| formula | case | method | remark | result |
|---|---|---|---|---|
| thermal atomic layer deposition of molybdenum on Mo(321) from Mo(η3-allyl)Cp(CO)2 with H2O as the co-reactant | doses: 10 Pa for 2 s then 100 Pa for 10 s, with 5 s purges | a mean-field microkinetic model on r²SCAN+rVV10//rev-vdW-DF2 (worse than guessing on published processes) | this model missed its lab check; every site acts as a step edge in the model; the precursor already loosens a ligand as it lands; the model has no sink for the precursor's carbon, so any that stays limits growth; saturation is unsure, as dense layers rebuild the surface; self-limited growth, with solid MoO2 favoured | net Mo growth per cycle (300 °C) 1.4 atoms/nm² |
| amorphous SiO2 network averaging 1/6 OH group per Si atom (model stoichiometry Si36O75H6) | reaction Si-OH + HF → Si-F + H2O of one molecule with one Si-OH bond, at one 1.62 Å bond picked for a low transition state, with the attacked Si bonded to 4 O, and the leaving O to 1 H and 1 Si at an angle of 122° to the bond | r²SCAN on r²SCAN+rVV10 geometries | the same calculation in r2SCAN+rVV10 missed its lab check on reaction energies; the glass is a bond-switching model; counted from a lower form of the glass | reaction energy (from the free gas and the empty glass, with the by-product removed to the gas, negative if favourable) -0.31 eV |
| amorphous oxide with a metal composition of In:Ga:Zn = 2:1:2 | nearest metal to an H on metal at an O vacancy holding two H (charge 0) | HSE06 on r²SCAN geometries | such values missed their lab check, which had only other elements; a learned potential made the glass; some sites include a lasting rearrangement of the glass | size of the quadrupole coupling C_Q of ¹¹⁵In (mean over 4 sites where that is In) 270 MHz; size of the quadrupole coupling C_Q of ¹¹⁵In (lowest of 4 sites where that is In) 122 MHz; size of the quadrupole coupling C_Q of ¹¹⁵In (highest of 4 sites where that is In) 493 MHz; scatter (1σ) of the size of the quadrupole coupling C_Q of ¹¹⁵In (over 4 sites where that is In) 158 MHz |
| Rh(111)–Ir(111) junction of two fcc metals | the lowest in energy of 3 small samples, listed from the bottom up, strained by up to 0.6%, close-packed rows parallel, with about 25% of the atoms exchanged at random between the two interfacial planes | RPBE | the same calculation in r2SCAN missed its lab check; the mixing is imposed, and needn't be stable | work of adhesion (between the lower Rh and the upper Ir, including the energy of unmixing) 4.01 J/m² |